| Formula | Symmetry | Method | Result |
|---|---|---|---|
| C13H8ClNO4 | Cc | r2SCAN+rVV10 | mean Bader atomic volume of carbon 10.0 Å^3; mean Bader atomic volume of hydrogen 6.7 Å^3; mean Bader atomic volume of oxygen 16.4 Å^3; mean Bader atomic volume of nitrogen 7.4 Å^3; mean Bader atomic volume of chlorine 31.2 Å^3 |
| F2O6P2Sn | P-3 | r2SCAN+rVV10 | shear modulus μ 25.8 GPa; Young's modulus 60.1 GPa; Poisson coefficient 0.16; ρ_calc 3.62 g/cm^3; bulk modulus 27.5 GPa; elastic anisotropy index Aᵁ 2.2 |
| Cu6MgZn5 | Cmmm | r2SCAN | interband part of Im ε(ω) at a photon energy of 0.5 eV 117; interband part of Im ε(ω) at a photon energy of 0.75 eV 27; interband part of Im ε(ω) at a photon energy of 1 eV 8.9; interband part of Im ε(ω) at a photon energy of 1.25 eV 4.0; interband part of Im ε(ω) at a photon energy of 1.5 eV 2.2; interband part of Im ε(ω) at a photon energy of 2 eV 1.0 |
| CoPdPt | Cmcm | r2SCAN | free-carrier plasma frequency 5.35 eV; √⟨v_F²⟩ 4.79 ×10⁵ m/s; product of resistivity and mean free path 10.1 ×10⁻¹⁶ Ω m²; lowest plasma frequency ω_p 4.53 eV; maximum Drude plasma frequency 6.63 eV; electrical resistivity times electron mean free path (ρ·λ) for transport along the best axis 6.31 ×10⁻¹⁶ Ω m² |